Calculated properties

In4Ga3P3As4 (#8) / DFT-HSE06 / calculated largest gap near EF 0.701 eV / calculated E_LUMO − E_HOMO 0.701 eV
B2 NiMn (#221), Bi on the Ni site, x_Bi = 12.5% / DFT-PBEsol (remark: doubtful) / ⟨dNN⟩ (dopant site, 8-fold coordination) 2.684 Å / ΔV/V (per-atom volumes) 4.608 %
TaNbAsP (Cm), (010) surface, 8.4 Å film / DFT-r2SCAN / work function φ 4.59 eV
fcc Co, Sb at a substitutional site, on 1 of 27 sublattice sites / PBEsol+SOC / near-Fermi-level density of states (DOS, window half-width ≈ 0.4 eV) 1.162 states/eV per atom / net μ_spin per cell 40.79 μB / largest atomic spin magnetic moment 1.676 μB / largest absolute orbital contribution to an atom's magnetic moment 0.078 μB
BaAu4As2 (#12), (100) face, 4.0 Å thin film / DFT-r2SCAN / near-Fermi-level density of states (DOS, window half-width ≈ 0.2 eV) 0.414 states/eV per atom
Cd2Hg8S5Se5 (#8) / DFT-r2SCAN / cell parameter a 30.47 Å / unit cell dimension b 4.279 Å / lattice constant c 8.558 Å
BaTiH4 (#166) / DFT-r2SCAN (remark: doubtful: the cell's symmetry or starting geometry may have kept it from a lower structure) / near-Fermi-level density of states (DOS, window half-width ≈ 0.4 eV) 0.452 states/eV per atom
ordered Li3As0.5Sb0.5 (#187), (11-20) face, 11.2 Å thin film / mBEEF (remark: doubtful: it includes the strain energy of another functional's geometry) / surface energy γ 0.57 J/m2
Zr3IrRh2Zn3 (#189), (10-10) face, 12.6 Å thin film / PET-OMAD-S (machine-learned potential) / surface energy γ 1.91 J/m2
TiRhZn (P-3m1) / PET-MAD-S 1.6 (machine-learned potential) / lowest optical-branch frequency at the BZ center (negative for an imaginary mode) 93.39 1/cm
VWCo2Ge2 (#31) / DFT-r2SCAN / mean bond length at the W site for 11-fold coordination 2.719 Å
Na2ZrGe2O7 (#2), N on the O site (site 4 of 7), on 1 of 14 sublattice sites / HSE12 / calculated largest gap near EF 3.564 eV / calculated E_LUMO − E_HOMO 3.564 eV / net μ_spin per cell 1 μB / largest atomic spin magnetic moment 0.587 μB
Ta5Cu4Ge4 (#87), (101) face, 3.4 Å thin film / DFT-PBEsol / surface energy γ 2.35 J/m2
YAlSi (#189), (10-10) face, 18.1 Å thin film / rMS-RPBEl / near-Fermi-level density of states (DOS, window half-width ≈ 0.2 eV) 0.477 states/eV per atom
PbCdSn2Te4 (#12) / DFT-PBEsol / lowest optical-branch frequency at the BZ center (negative for an imaginary mode) 40.88 1/cm
Ge2Si3 (C2/c) / BLYP / calculated direct gap Eg,dir 1.450 eV
Sr3Pd2As3 (Cmcm) / PET-MAD-S 1.6 (machine-learned potential) / Hill-averaged shear modulus GH 31.29 GPa / VRH Young's modulus 78.29 GPa / Poisson's ratio (Hill) 0.251 / longitudinal wave velocity of the polycrystalline aggregate 3.991 km/s / transverse wave speed cT in a polycrystalline solid 2.301 km/s / θD from the mean sound velocity 261.6 K
LaFeSn3 (#107), Ni on the Fe site, on 1 of 5 sublattice sites / DFT-PBEsol / near-Fermi-level density of states (DOS, window half-width ≈ 0.4 eV) 0.547 states/eV per atom
SnSi3C (#8), neutral Si vacancy (site 4 of 6), periodic cell with 30 atoms / DFT-r2SCAN (remark: doubtful: the cells may differ in a second way, such as a distortion that only some of them made, so their differences needn't come from the stated change) / near-Fermi-level density of states (DOS, window half-width ≈ 0.4 eV) 0.145 states/eV per atom
RhNi3Al4 (P4/mmm), Pt substituting for Rh, 1 in 4 / r2SCAN+SOC / near-Fermi-level density of states (DOS, window half-width ≈ 0.4 eV) 0.411 states/eV per atom
β-TaNO / GW (G0W0@r2SCAN) / calculated largest gap near EF 2.860 eV / calculated E_LUMO − E_HOMO 2.860 eV [experiment: band gap = 2.5 eV]
UO3 (P212121), (100) surface, 5.2 Å film / r2SCAN+rVV10 / valence band maximum below the vacuum level 8.04 eV
CaCu2As2 (#164), (11-20) face, 8.0 Å thin film / DFT-r2SCAN / nearest-neighbor distance averaged over all atoms 2.475 Å / film thickness (nucleus to nucleus) 6.098 Å / shortest interatomic distance 2.322 Å
SmCo2B2 (#139) / DFT-PBEsol / cell volume per atom 12.2 Å³ per atom
In7P4As2Sb (Imm2) / DFT-HSE06 / calculated largest gap near EF 0.607 eV / calculated E_LUMO − E_HOMO 0.607 eV
YFeF6 (C2/m), (100) surface, 10.5 Å film / PBEsol+DMFT / highest long-lived on-site d-electron moment in the paramagnetic (PM) phase 4.812 μB / highest instantaneous on-site magnetic moment of the d electrons 4.830 μB
LaAg3Al (#107), (100) face, 4.3 Å thin film / DFT-HSE06 / work function φ 3.64 eV
Au2AgIn (I-4m2), (100) surface, 4.1 Å film / DFT-r2SCAN (remark: doubtful) / near-Fermi-level density of states (DOS, window half-width ≈ 0.2 eV) 0.235 states/eV per atom
Zr3W3Al2C4 (#156), Ta on the Zr site (site 2 of 3), on 1 of 12 sublattice sites / r2SCAN+SOC (remark: doubtful: it includes the strain energy of another functional's geometry) / substitution energy E_sub 0.34 eV
CuInSn (P4/nmm) / MACE-MPA-0 (machine-learned potential) / lowest optical-branch frequency at the BZ center (negative for an imaginary mode) 52.67 1/cm
tetragonal VIr, Al on the vanadium site, on 1 of 16 sublattice sites / HSEsol / near-Fermi-level density of states (DOS, window half-width ≈ 0.4 eV) 0.680 states/eV per atom
Pd2AuCu3 (#123), Zn on the Pd site, on 1 of 8 sublattice sites / SevenNet-l3i5 (machine-learned potential) / substitution energy E_sub -0.29 eV